First-principles data

Task: estimate the rSCAN result for a (010)-oriented surface of TiSiN<sub>2</sub>O [Cc] (11.6 Å film) (remark: doubtful: it includes the strain energy of another functional's geometry).
Answer: surface formation energy 1.66 J/m^2

Task: estimate the PBE+U result for the (110) surface of MgV2O6 [C2/m] (6.4 Å film) (remark: doubtful: it includes the strain energy of another functional's geometry).
Answer: surface formation energy 0.51 J/m^2

In experiments on Co (Fm-3m), the mean surface energy is 1.95 J/m² (solid-vapour, near melting point).
Task: estimate the EAM (force field) result for the (001) surface of Co [Fm-3m] (19.0 Å film).
Answer: surface formation energy 2.47 J/m^2

Task: estimate the PET-OMat-S (machine-learned potential) result for the (010) surface of HfTiSi4 [Amm2] (3.6 Å film).
Answer: surface formation energy 1.88 J/m^2

Task: estimate the DFT-PBEsol result for the (100) surface of PdSeS [Pca21] (5.7 Å film).
Answer: surface formation energy 0.79 J/m^2

Task: estimate the DFT-PBEsol result for a (11-20)-oriented surface of MgZnO<sub>2</sub> [P3m1] (6.5 Å film).
Answer: surface formation energy 1.24 J/m^2

Task: estimate the DFT (LDA) result for the (010) surface of Ga3AlP3As [Cm] (7.9 Å film) (remark: doubtful: it includes the strain energy of another functional's geometry).
Answer: surface formation energy 0.93 J/m^2

Task: estimate the PET-OMAD-S (machine-learned potential) result for a (100)-oriented surface of MgAg<sub>3</sub> [I4/mmm] (8.2 Å film).
Answer: surface formation energy 1.13 J/m^2

Task: estimate the DFT-PBEsol result for a (110)-oriented surface of CoCuAl [F-43m] (5.8 Å film) (remark: doubtful).
Answer: surface formation energy 1.52 J/m^2

Task: estimate the DFT-PBE result for a (100)-oriented surface of TaRe [Cmmm] (9.4 Å film) (remark: doubtful: it includes the strain energy of another functional's geometry).
Answer: surface formation energy 3.45 J/m^2

Q: What does DFT-PBE give for the (11-20) surface of CrCdSTe [P3m1] (3.8 Å film) (remark: doubtful: it includes the strain energy of another functional's geometry)?
A: The surface formation energy is 0.04 J/m^2.

Q: What does DFT-r2SCAN give for a (100)-oriented surface of NiAl<sub>5</sub> [C2/m] (20.0 Å film) (remark: doubtful: it includes the strain energy of another functional's geometry)?
A: The surface formation energy is 0.88 J/m^2.

Task: estimate the DFT-PBE result for a (10-10)-oriented surface of C14 HfAl<sub>2</sub> [P6<sub>3</sub>/mmc] (13.6 Å film).
Answer: surface formation energy 1.68 J/m^2

Task: estimate the rSCAN result for the (010) surface of Pb5S4Se [C2/m] (6.4 Å film) (remark: doubtful: it includes the strain energy of another functional's geometry).
Answer: surface formation energy 0.58 J/m^2

Q: What does optB88-vdW give for the (010) surface of η-AuSn4 [Ccce] (11.8 Å film) (remark: doubtful: it includes the strain energy of another functional's geometry)?
A: The surface formation energy is 0.53 J/m^2.

Q: What does DFT-r2SCAN give for a (100)-oriented surface of In<sub>2</sub>O<sub>3</sub> (indium(III) oxide) [C2/m] (17.4 Å film)?
A: The surface formation energy is 0.96 J/m^2.

Q: What does DFT-PBEsol give for the (11-20) surface of TiMoN2 [P-6m2] (8.7 Å film) (remark: doubtful: it includes the strain energy of another functional's geometry)?
A: The surface formation energy is 2.35 J/m^2.

Task: estimate the PET-OMat-S (machine-learned potential) result for a (11-20)-oriented surface of Cd<sub>2</sub>Hg<sub>2</sub>SeTe<sub>3</sub> [P3m1] (4.5 Å film).
Answer: surface formation energy 0.10 J/m^2

Q: What does DFT-PBE give for a (110)-oriented surface of Pb<sub>3</sub>SnSeTe<sub>3</sub> [P4/mmm] (12.9 Å film)?
A: The surface formation energy is 0.08 J/m^2.

Task: estimate the SevenNet-0 (machine-learned potential) result for the (11-20) surface of CuGaS2 [P3m1] (5.6 Å film).
Answer: surface formation energy 0.26 J/m^2

Task: estimate the SevenNet-0 (machine-learned potential) result for a (010)-oriented surface of HgZn<sub>5</sub>Te<sub>6</sub> [Cm] (13.0 Å film).
Answer: surface formation energy 0.20 J/m^2

Q: What does DFT-PBEsol give for the (11-20) surface of Zn3SSe2 [P3m1] (6.0 Å film) (remark: doubtful: it includes the strain energy of another functional's geometry)?
A: The surface formation energy is 0.54 J/m^2.

Q: What does PET-OMAD-S (machine-learned potential) give for a (110)-oriented surface of LiI (lithium iodide) [Fm-3m] (10.6 Å film)?
A: The surface formation energy is 0.23 J/m^2.

Task: estimate the r²SCAN+rVV10 result for a (010)-oriented surface of Ta<sub>2</sub>VC<sub>3</sub> [C2/c] (13.9 Å film) (remark: doubtful: it includes the strain energy of another functional's geometry).
Answer: surface formation energy 3.56 J/m^2

Task: estimate the DFT-PBE result for a (110)-oriented surface of VGeSi [F222] (4.1 Å film).
Answer: surface formation energy 1.50 J/m^2

Q: What does revPBE+D3(BJ) give for a (010)-oriented surface of CdHg<sub>2</sub>Te<sub>3</sub> [Imm2] (13.8 Å film) (remark: doubtful: the reference from which the result counts may be unsound)?
A: The surface formation energy is 0.42 J/m^2.

Task: estimate the DFT (LDA) result for a (110)-oriented surface of ZrTiC<sub>2</sub> [P4/mmm] (4.5 Å film) (remark: doubtful: it includes the strain energy of another functional's geometry).
Answer: surface formation energy 1.93 J/m^2

Measurements on the (110) surface of GaP (F-43m) find a surface energy of 1.9 J/m² (zinc-blende, (110) face).
Q: What does DFT-PBE give for a (110)-oriented surface of GaP (gallium(III) phosphide) (15.4 Å film)?
A: The surface formation energy is 0.74 J/m^2.

Q: What does EAM (force field) give for a (11-20)-oriented surface of AgCuAl<sub>2</sub> [P-6m2] (5.7 Å film)?
A: The surface formation energy is 1.25 J/m^2.

Task: estimate the DFT (LDA) result for a (11-20)-oriented surface of AgHF<sub>2</sub> (silver hydrogen fluoride) [R-3m] (5.5 Å film) (remark: doubtful: it includes the strain energy of another functional's geometry).
Answer: surface formation energy 0.32 J/m^2

Q: What does PBE+D3 give for the (0001) surface of β-Sn3N4 [P63/m] (5.2 Å film) (remark: doubtful: it includes the strain energy of another functional's geometry)?
A: The surface formation energy is 1.71 J/m^2.

Task: estimate the DFT-PBE result for a (110)-oriented surface of PtSn<sub>4</sub> [Ccce] (11.2 Å film) (remark: doubtful: it includes the strain energy of another functional's geometry).
Answer: surface formation energy 0.62 J/m^2